Simulation summary

According to optB88-vdW//r2SCAN+rVV10, TiBr4 adsorbed on a full inhibitor layer of aniline (bound by aniline → C6H6N* + ½ H2; 5.4 per nm²) on clean Cu(111) surface (surface cell area 1.48 nm²) (remark: not checked against measurements) has a molecular ΔE$_{ads}$ (negative for binding) of -0.55 eV. At the optB88-vdW//r2SCAN+rVV10 level, HfCl4 adsorbed on a full inhibitor layer of (dimethylamino)dimethyl(octyl)silane (bound by SiMe2(nOct)(NMe2) + H* → SiC10H23* + C2H7N; 2.8 per nm²) on amorphous SiO$_{2}$ with 4.1 OH/nm² (surface cell area 1.45 nm²) (remark: not checked against measurements; one patch of a glass that a learned potential made; the slab has a lower form) shows a molecular ΔE$_{ads}$ (negative for binding) of -0.82 eV. According to r2SCAN+rVV10, dicarbonyl(cyclopentadienyl)cobalt adsorbed on TiN(111) surface with a full O monolayer at bulk-continuation N sites, one in three O present as O-H (surface cell area 0.93 nm²) (remark: not checked against measurements) has a molecular ΔE$_{ads}$ (negative for binding) of -0.98 eV. According to optB88-vdW//r2SCAN+rVV10, Mo(CO)6 adsorbed on (2×1) oxygen-covered W(110) surface (½ ML in threefold sites) (surface cell area 1.13 nm²) (remark: not checked against measurements; a bond of the adsorbed molecule is much longer than in the gas) has a molecular ΔE$_{ads}$ (negative for binding) of -0.75 eV. At the optB88-vdW//r2SCAN+rVV10 level, bis(ethylbenzene)molybdenum adsorbed on amorphous HfO$_{2}$ with 6.7 OH/nm² (surface cell area 1.19 nm²) (remark: not checked against measurements; crowded by its periodic images; one patch of a glass that a learned potential made) shows a molecular ΔE$_{ads}$ (negative for binding) of -1.52 eV. According to r2SCAN+rVV10, bis(1-dimethylamino-2-propoxo)nickel adsorbed on clean Ru(0001) surface (surface cell area 1.57 nm²) (remark: the adsorbed molecule has a nearly broken bond) has a molecular ΔE$_{ads}$ (negative for binding) of -3.47 eV. According to rev-vdW-DF2//r2SCAN+rVV10, (1-ethyl-1,4-cyclohexadiene)(ethylbenzene)ruthenium adsorbed on bare amorphous Al$_{2}$O$_{3}$ surface (surface cell area 1.11 nm²) (remark: this method missed its lab check on desorption; crowded by its periodic images; includes a rearrangement of the surface; one patch of a glass that a learned potential made) has a molecular ΔE$_{ads}$ (negative for binding) of -1.73 eV.